MACE-MPA-0 (machine-learned potential) predicts that Bi1 Nb1 O6 Pb2 (space group Amm2) ((010) in-plane biaxial strain of -3%, no out-of-plane cell relaxation) has a strain energy per atom of 13.57 meV/atom and a ⟨σ_∥⟩ (tension positive) of -4.411 GPa.

RPBE predicts that CoCu (space group Pmmn) has a DOS near E_F (about ±0.2 eV) of 0.920 states/eV per atom, an average Fermi velocity of 3.080 10⁵ m/s, an electron spin polarization in an energy window around E_F of -65.77 % and a maximum local spin moment of 1.665 μ_B.